Calculated properties

| formula | system | theory | remark | result |
|---|---|---|---|---|
| aqueous cleavage of the Si-O bond of SiH3-OSiH3 (a cluster model of hydrogen silsesquioxane) by water (helped by H3PO4) | extra explicit H2O: 3, etchant: 1 mol/L, pathway: direct, no adduct | ωB97M-V/SMD//B3LYP-D4 | this method missed its lab check | ΔG of the reactant complex vs. separated reactants (25 °C) 29.8 kJ mol⁻¹; relative free energy of the TS (Si-O formation, Si-O cleavage and 3 H transfers, separated reactants = 0, 25 °C) 76.9 kJ mol⁻¹; free energy of the product complex with respect to the isolated reactants at 25 °C 35.3 kJ mol⁻¹ |
| aqueous Zr–N bond cleavage by HF and H<sub>3</sub>O⁺ in the Zr(OH)<sub>3</sub>-NH<sub>2</sub> cluster model of an oxidized zirconium nitride surface | 3 additional explicit water molecules, 1 M preassociated etchant, incoming ligand binds to the metal first | ωB97M-V/SMD//B3LYP-D4 | this method missed its lab check; includes the metal's uptake of water; the metal may hold too few waters | ΔG of the reactant complex vs. separated reactants (25 °C) -160.1 kJ mol⁻¹; ΔG of TS1 for Zr-F bond formation at 25 °C with respect to the separate reactants -116.9 kJ mol⁻¹; Gibbs free energy of the intermediate (bond intact, new non-water ligand on the metal) relative to the separated reactants at 25 °C -189.0 kJ mol⁻¹; G(TS2) − G(separated reactants) for the Zr–N bond-breaking step at 25 °C -149.5 kJ mol⁻¹; free energy of the product complex with respect to the isolated reactants at 25 °C -198.2 kJ mol⁻¹ |
| the aqueous cleavage of the Si-N bond of Si(OH)3-N(CH3)2 (a cluster model of SiCN) by water (helped by H3PO4) | 3 further explicit waters, etchant at 1 mol/L, associative path | ωB97M-V/SMD//B3LYP-D4 | this method missed its lab check | ΔG of the reactant complex vs. separated reactants (25 °C) -22.3 kJ mol⁻¹; ΔG of TS1 for Si-O bond formation at 25 °C with respect to the separate reactants -9.0 kJ mol⁻¹; G<sub>rel</sub> of the 1st intermediate (adduct, T = 25 °C, referenced to separated reactants) -12.9 kJ mol⁻¹; Gibbs free energy change from the separated reactants to the second intermediate, an adduct, at 25 °C -16.3 kJ mol⁻¹; Gibbs free energy change from the isolated reactants to the third transition state (coupled Si-N cleavage and H transfer) at 25 °C -4.9 kJ mol⁻¹; free energy of the product complex with respect to the isolated reactants at 25 °C -99.5 kJ mol⁻¹ |
| aqueous cleavage of the Si-C bond of Si(OH)3-CH2SiH3 (a cluster model of SiC or SiCO) by two HF | 3 more waters included explicitly, 1 mol dm⁻³ etchant with its components already associated, proceeds associatively | ωB97M-V/SMD//B3LYP-D4 | this method missed its lab check | ΔG of the reactant complex vs. separated reactants (25 °C) 23.2 kJ mol⁻¹; ΔG of TS1 for Si-F bond formation at 25 °C with respect to the separate reactants 63.9 kJ mol⁻¹; ΔG(INT) vs. separated reactants (adduct, 25 °C) 56.7 kJ mol⁻¹; ΔG of TS2 vs. separated reactants (Si–C cleavage + H transfer, 25 °C) 164.6 kJ mol⁻¹; free energy of the product complex with respect to the isolated reactants at 25 °C -79.0 kJ mol⁻¹ |
| aqueous cleavage of the Si-O bond of SiF2-O in the ring SiF2O(SiH2O)4 (a cluster model of SiO2) by F⁻ | with 3 extra explicit water molecules and 1 M etchant, via an associative route | ωB97M-V/SMD//B3LYP-D4 | this method missed its lab check | ΔG of the reactant complex vs. separated reactants (25 °C) 22.8 kJ mol⁻¹; G<sub>rel</sub> of the 1st intermediate (adduct, T = 25 °C, referenced to separated reactants) -16.1 kJ mol⁻¹; G(TS2) − ΣG(isolated reactants) for the Si–O bond-forming step at 25 °C 1.6 kJ mol⁻¹; Gibbs free energy change from the separated reactants to the second intermediate, an adduct, at 25 °C -7.3 kJ mol⁻¹; ΔG(separated reactants → TS3) at 25 °C with 3 H transfers in TS3 31.7 kJ mol⁻¹; relative Gibbs energy of intermediate 3 (adduct, 25 °C, separated reactants = 0) 19.0 kJ mol⁻¹ |
| aqueous Si–N bond hydrolysis in the silicon nitride model cluster Si(NHSiH<sub>3</sub>)<sub>2</sub>F-NHSiH<sub>3</sub> with assistance from H<sub>2</sub>PO<sub>4</sub>⁻ | with 3 extra explicit water molecules and 1 M etchant, via an associative route | ωB97M-V/C-PCM//B3LYP-D4 | this method missed its lab check | ΔG of the reactant complex vs. separated reactants (25 °C) 28.4 kJ mol⁻¹; ΔG of TS1 for Si-O bond formation at 25 °C with respect to the separate reactants 52.8 kJ mol⁻¹; G<sub>rel</sub> of the 1st intermediate (adduct, T = 25 °C, referenced to separated reactants) 44.8 kJ mol⁻¹; G(TS2) − G(separated reactants) for H transfer at 25 °C 47.3 kJ mol⁻¹; Gibbs free energy change from the separated reactants to the second intermediate, an adduct, at 25 °C 41.1 kJ mol⁻¹; Gibbs free energy change at 25 °C from the isolated reactants to the third transition state (transfer of hydrogen) 50.4 kJ mol⁻¹ |
| Si-F bond cleavage in Si(SiH<sub>3</sub>)<sub>3</sub>-F (cluster model of halogen-etched Si) by aqueous OH⁻ | with 2 extra explicit water molecules and 1 M etchant, via an associative route | r2SCAN-D4/SMD//B3LYP-D4 | this method missed its lab check | ΔG of the reactant complex vs. separated reactants (25 °C) 31.4 kJ mol⁻¹; ΔG(INT) vs. separated reactants (adduct, 25 °C) -22.2 kJ mol⁻¹; G(TS2) − G(separated reactants) for the Si–F bond-breaking step at 25 °C -13.0 kJ mol⁻¹; free energy of the product complex with respect to the isolated reactants at 25 °C -48.7 kJ mol⁻¹ |
| aqueous oxidation of the Si-Si bond of SiH(OSiH3)2-SiH3 (a cluster model of silicon's native oxide) by HO2⁻ | 3 additional explicit water molecules, 1 M etchant, stepwise oxidation | LC-ωPBE-D3(BJ)/SMD//B3LYP-D4 | this method missed its lab check | ΔG of the reactant complex vs. separated reactants (25 °C) 28.0 kJ mol⁻¹; ΔG(INT) vs. separated reactants (adduct, 25 °C) -0.9 kJ mol⁻¹; Gibbs free energy change from the free reactants to the second transition state (Si–O bond forms as the Si–Si and O–O bonds break) at 25 °C 50.1 kJ mol⁻¹; free energy of the product complex with respect to the isolated reactants at 25 °C -545.7 kJ mol⁻¹ |
| aqueous cleavage of the Si-O bond of Si(OSi(OH)3)2(OH)-OSi(OH)3 (a cluster model of SiO2) by acid hydrolysis with H3O⁺ | with 3 extra explicit water molecules and 1 M etchant, via an associative route | PBE0-D3(BJ)/SMD//B3LYP-D4 | this method missed its lab check; probably too high, as the hydronium must stay beside the bond | ΔG of the reactant complex vs. separated reactants (25 °C) 19.1 kJ mol⁻¹; ΔG of TS1 for Si-O bond formation at 25 °C with respect to the separate reactants 96.8 kJ mol⁻¹; G<sub>rel</sub> of the 1st intermediate (adduct, T = 25 °C, referenced to separated reactants) 93.5 kJ mol⁻¹; Gibbs free energy change from the separated reactants to the second intermediate, an adduct, at 25 °C 93.9 kJ mol⁻¹; Gibbs free energy change from the isolated reactants to the third transition state (coupled Si-O cleavage and H transfer) at 25 °C 95.2 kJ mol⁻¹; free energy of the product complex with respect to the isolated reactants at 25 °C 43.0 kJ mol⁻¹ |
| aqueous-phase Si–N bond breaking by HF in silicon nitride modeled by the Si(NH<sub>2</sub>)<sub>2</sub>F-NH<sub>2</sub> cluster | with 3 extra explicit water molecules and 1 M etchant, via an associative route | ωB97M-V/SMD//B3LYP-D4 | this method missed its lab check | ΔG of the reactant complex vs. separated reactants (25 °C) 14.5 kJ mol⁻¹; ΔG of TS1 for Si-F bond formation at 25 °C with respect to the separate reactants 20.3 kJ mol⁻¹; G<sub>rel</sub> of the 1st intermediate (adduct, T = 25 °C, referenced to separated reactants) -44.4 kJ mol⁻¹; Gibbs free energy change from the separated reactants to the second intermediate, an adduct, at 25 °C -45.1 kJ mol⁻¹; G(TS2) − G(separated reactants) for the Si–N bond-breaking step at 25 °C -21.4 kJ mol⁻¹; free energy of the product complex with respect to the isolated reactants at 25 °C -128.2 kJ mol⁻¹ |
| reaction of NH<sub>2</sub>OH, via its O atom, with the SiO<sub>2</sub> cluster model Si(OH)F<sub>2</sub>-OSiH<sub>3</sub> that breaks the Si–O bond in aqueous solution | with 3 extra explicit water molecules and 1 M etchant, via an associative route | ωB97M-V/SMD//B3LYP-D4 | this method missed its lab check | ΔG of the reactant complex vs. separated reactants (25 °C) 10.4 kJ mol⁻¹; ΔG of TS1 for Si-O bond formation at 25 °C with respect to the separate reactants 20.7 kJ mol⁻¹; G<sub>rel</sub> of the 1st intermediate (adduct, T = 25 °C, referenced to separated reactants) -2.0 kJ mol⁻¹; G(TS2) − ΣG(isolated reactants) for the Si–O bond-forming step at 25 °C 34.8 kJ mol⁻¹; Gibbs free energy change from the separated reactants to the second intermediate, an adduct, at 25 °C 26.8 kJ mol⁻¹; ΔG(separated reactants → TS3) at 25 °C with 3 H transfers in TS3 57.1 kJ mol⁻¹ |
| the aqueous cleavage of the Si-O bond of SiH(SiH3)2-OH (a cluster model of silicon) by HF | 3 further explicit waters, etchant at 1 mol/L, associative path | ωB97M-V/C-PCM//B3LYP-D4 | this method missed its lab check | ΔG of the reactant complex vs. separated reactants (25 °C) 24.1 kJ mol⁻¹; ΔG(INT) vs. separated reactants (adduct, 25 °C) 67.8 kJ mol⁻¹; free energy of the product complex with respect to the isolated reactants at 25 °C 6.7 kJ mol⁻¹ |
| aqueous cleavage of the Si-O bond of Si(OH)2-O in the ring Si(OH)2O(Si(OH)2O)3 (a cluster model of SiO2) by OH⁻ | with 3 extra explicit water molecules and 1 M etchant, via an associative route | r2SCAN-D4/SMD//B3LYP-D4 | this method missed its lab check | ΔG of the reactant complex vs. separated reactants (25 °C) -59.0 kJ mol⁻¹; Gibbs free energy difference ΔG at 25 °C of transition state 1 (Si-O formation accompanied by H transfer) with respect to the sum of the isolated reactants -15.9 kJ mol⁻¹; ΔG(INT) vs. separated reactants (adduct, 25 °C) -18.5 kJ mol⁻¹; G(TS2) − G(separated reactants) for the Si–O bond-breaking step at 25 °C -2.9 kJ mol⁻¹; free energy of the product complex with respect to the isolated reactants at 25 °C -46.3 kJ mol⁻¹ |
| the aqueous cleavage of the Si-N bond of Si(OH)3-NH2 (a cluster model of silicon nitride) by F⁻ | 4 further explicit waters, etchant at 1 mol/L, associative path | DLPNO-CCSD(T)/CBS//B3LYP-D4 plus ωB97M-V/SMD solvation | this method missed its lab check | ΔG of the reactant complex vs. separated reactants (25 °C) 13.5 kJ mol⁻¹; ΔG of TS1 for Si-F bond formation at 25 °C with respect to the separate reactants 44.0 kJ mol⁻¹; G<sub>rel</sub> of the 1st intermediate (adduct, T = 25 °C, referenced to separated reactants) 24.7 kJ mol⁻¹; G(TS2) − G(separated reactants) for H transfer at 25 °C 42.6 kJ mol⁻¹; Gibbs free energy change from the separated reactants to the second intermediate, an adduct, at 25 °C 19.1 kJ mol⁻¹; Gibbs free energy change at 25 °C from the isolated reactants to the third transition state (transfer of hydrogen) 21.1 kJ mol⁻¹ |
| Si–O bond-breaking step in the wet etching of SiO<sub>2</sub> (modeled by the Si(OH)<sub>2</sub>F-OSi(OH)<sub>3</sub> cluster) by aqueous HF with H<sub>3</sub>PO<sub>4</sub> | 3 more waters included explicitly, 1 mol dm⁻³ etchant with its components already associated, proceeds associatively | ωB97M-V/C-PCM//B3LYP-D4 | this method missed its lab check | ΔG of the reactant complex vs. separated reactants (25 °C) 32.4 kJ mol⁻¹; Gibbs free energy difference ΔG at 25 °C of transition state 1 (Si-F formation accompanied by H transfer) with respect to the sum of the isolated reactants 54.7 kJ mol⁻¹; G<sub>rel</sub> of the 1st intermediate (adduct, T = 25 °C, referenced to separated reactants) 39.9 kJ mol⁻¹; G(TS2) − G(separated reactants) for H transfer at 25 °C 55.1 kJ mol⁻¹; Gibbs free energy change from the separated reactants to the second intermediate, an adduct, at 25 °C 51.2 kJ mol⁻¹; free energy of the product complex with respect to the isolated reactants at 25 °C 12.8 kJ mol⁻¹ |
| the aqueous oxidation of the Si-As bond of SiH2(OH)-AsH2 (a cluster model of arsenic-doped silicon) by HO2⁻ | 3 further explicit waters, etchant at 1 mol/L, multistep oxidation | ωB97M-V/C-PCM//B3LYP-D4 | this method missed its lab check | ΔG of the reactant complex vs. separated reactants (25 °C) -16.5 kJ mol⁻¹; ΔG of TS1 for Si-O bond formation at 25 °C with respect to the separate reactants 16.7 kJ mol⁻¹; ΔG(INT) vs. separated reactants (adduct, 25 °C) -22.3 kJ mol⁻¹; ΔG‡ of TS2 measured from the separated reactants at 25 °C (As–O formation with Si–As and O–O scission and H transfer) 12.1 kJ mol⁻¹; free energy of the product complex with respect to the isolated reactants at 25 °C -381.5 kJ mol⁻¹ |
| the aqueous cleavage of the Si-O bond of Si(OSiH3)F2-OSiH3 (a cluster model of SiO2) by water (helped by F⁻) | 3 further explicit waters, etchant at 1 mol/L, associative path | ωB97M-V/SMD//B3LYP-D4 | this method missed its lab check | ΔG of the reactant complex vs. separated reactants (25 °C) 14.7 kJ mol⁻¹; ΔG of TS1 for Si-O bond formation at 25 °C with respect to the separate reactants 41.3 kJ mol⁻¹; G<sub>rel</sub> of the 1st intermediate (adduct, T = 25 °C, referenced to separated reactants) 4.1 kJ mol⁻¹; G(TS2) − G(separated reactants) for H transfer at 25 °C 20.8 kJ mol⁻¹; Gibbs free energy change from the separated reactants to the second intermediate, an adduct, at 25 °C 8.2 kJ mol⁻¹; Gibbs free energy change from the isolated reactants to the third transition state (coupled Si-O cleavage and H transfer) at 25 °C 40.6 kJ mol⁻¹ |
| the aqueous cleavage of the Si-N bond of Si(NH2)2(OH)-N(SiH3)2 (a cluster model of silicon nitride) by OH⁻ | 3 further explicit waters, etchant at 1 mol/L, associative path | ωB97M-V/SMD//B3LYP-D4 | this method missed its lab check | ΔG of the reactant complex vs. separated reactants (25 °C) -7.7 kJ mol⁻¹; ΔG of TS1 for Si-O bond formation at 25 °C with respect to the separate reactants 50.9 kJ mol⁻¹; ΔG(INT) vs. separated reactants (adduct, 25 °C) 23.6 kJ mol⁻¹; G(TS2) − G(separated reactants) for the Si–N bond-breaking step at 25 °C 49.2 kJ mol⁻¹; free energy of the product complex with respect to the isolated reactants at 25 °C -23.7 kJ mol⁻¹ |
| Si–O bond-breaking reaction in the etching of SiO<sub>2</sub> by aqueous OH⁻ with N(CH<sub>3</sub>)<sub>4</sub>⁺, modeled by the Si(OH)F<sub>2</sub>-OSiH<sub>3</sub> cluster | 3 more waters included explicitly, 1 mol dm⁻³ etchant with its components already associated, proceeds associatively | ωB97M-V/C-PCM//B3LYP-D4 | this method missed its lab check | ΔG of the reactant complex vs. separated reactants (25 °C) -48.2 kJ mol⁻¹; Gibbs free energy of the first transition state (Si-O bond formation and 2 H transfers) relative to the separated reactants at 25 °C -3.9 kJ mol⁻¹; ΔG(INT) vs. separated reactants (adduct, 25 °C) -72.2 kJ mol⁻¹; G(TS2) − G(separated reactants) for the Si–O bond-breaking step at 25 °C -12.8 kJ mol⁻¹; free energy of the product complex with respect to the isolated reactants at 25 °C -45.4 kJ mol⁻¹ |
| aqueous cleavage of the Si-O bond of SiF3-OSO2OH (a cluster model of SiO2 in sulfuric acid) by H3PO4 | with 3 extra explicit water molecules and 1 M etchant, via an associative route | PBE0-D3(BJ)/SMD//B3LYP-D4 | this method missed its lab check | ΔG of the reactant complex vs. separated reactants (25 °C) -47.9 kJ mol⁻¹; ΔG of TS1 for Si-O bond formation at 25 °C with respect to the separate reactants -34.7 kJ mol⁻¹; G<sub>rel</sub> of the 1st intermediate (adduct, T = 25 °C, referenced to separated reactants) -61.5 kJ mol⁻¹; G(TS2) − ΣG(isolated reactants) for the Si–O bond-forming step at 25 °C -42.2 kJ mol⁻¹; Gibbs free energy change from the separated reactants to the second intermediate, an adduct, at 25 °C -65.4 kJ mol⁻¹; Gibbs free energy change from the isolated reactants to the third transition state (coupled Si-O cleavage and H transfer) at 25 °C -28.8 kJ mol⁻¹ |
| Si-Ge bond breaking by H2O in the water-solvated SiH(GeH<sub>3</sub>)(SiH<sub>3</sub>)-GeH<sub>3</sub> cluster model of SiGe | microsolvated by 3 additional waters, in pure water, associative channel | LC-ωPBE-D3(BJ)/SMD//B3LYP-D4 | this method missed its lab check | ΔG of the reactant complex vs. separated reactants (25 °C) 19.5 kJ mol⁻¹; G<sub>rel</sub> of the 1st intermediate (adduct, T = 25 °C, referenced to separated reactants) 127.2 kJ mol⁻¹; Gibbs free energy change at 25 °C from the separated reactants to the second intermediate, with the bond broken and a new group bonded to the central atom 126.5 kJ mol⁻¹; ΔG(separated reactants → TS3) at 25 °C with 2 H transfers in TS3 122.1 kJ mol⁻¹; free energy of the product complex with respect to the isolated reactants at 25 °C -12.8 kJ mol⁻¹ |
| Ga-As bond breaking by H<sub>3</sub>PO<sub>4</sub>(aq) in GaAs modeled as a Ga(OH)<sub>2</sub>(H<sub>2</sub>O)-AsH<sub>2</sub> cluster | no further explicit waters, etchant at 1 mol/L, a path on which the metal first binds the new group | ωB97M-V/SMD//B3LYP-D4 | this method missed its lab check; includes the metal's uptake of water; the metal may hold too few waters | ΔG of the reactant complex vs. separated reactants (25 °C) -30.8 kJ mol⁻¹; ΔG of TS1 for Ga-O bond formation at 25 °C with respect to the separate reactants 0.1 kJ mol⁻¹; relative Gibbs energy of intermediate 1 (bond intact, new group other than H2O on the metal center, 25 °C, separated reactants = 0) -48.4 kJ mol⁻¹; ΔG‡ of TS2 (3 H transfers) measured from the separated reactants at 25 °C 25.8 kJ mol⁻¹; relative Gibbs energy ΔG of INT2 (bond uncleaved, incoming non-water group bound to the metal, 25 °C, separated reactants as zero) -21.5 kJ mol⁻¹; free energy of the product complex with respect to the isolated reactants at 25 °C -20.1 kJ mol⁻¹ |
| aqueous cleavage of the Ga-O bond of Ga(OH)2(H2O)-OZn(OH)(H2O)2 (a cluster model of an oxide of In, Ga, Zn or Sn, such as IGZO or ITO) by HF with H3O⁺ | 3 additional explicit water molecules, 1 M preassociated etchant, incoming ligand binds to the metal first | r2SCAN-D4/SMD//B3LYP-D4 | this method missed its lab check; includes the metal's uptake of water; the metal may hold too few waters; forms with a further bridge, which can be much lower, were left out | ΔG of the reactant complex vs. separated reactants (25 °C) -70.9 kJ mol⁻¹; ΔG of TS1 for Ga-F bond formation at 25 °C with respect to the separate reactants -40.7 kJ mol⁻¹; Gibbs free energy of the intermediate (bond intact, new non-water ligand on the metal) relative to the separated reactants at 25 °C -94.0 kJ mol⁻¹; G(TS2) − G(separated reactants) for Ga–O bond breaking with H transfer at 25 °C -35.3 kJ mol⁻¹; free energy of the product complex with respect to the isolated reactants at 25 °C -79.2 kJ mol⁻¹ |
| Ge–H bond oxidation in GeH(GeH<sub>3</sub>)<sub>2</sub>-H (Ge cluster model) by aqueous HO<sub>2</sub>⁻ | +4 explicit H2O, 1 M etchant, 1-step oxidation | LC-ωPBE-D3(BJ)/SMD//B3LYP-D4 | this method missed its lab check | ΔG of the reactant complex vs. separated reactants (25 °C) 15.5 kJ mol⁻¹; free-energy barrier from the separated reactants for formation of the Ge–O and H–O bonds with cleavage of the Ge–H and O–O bonds at 25 °C 153.9 kJ mol⁻¹; free energy of the product complex with respect to the isolated reactants at 25 °C -335.0 kJ mol⁻¹ |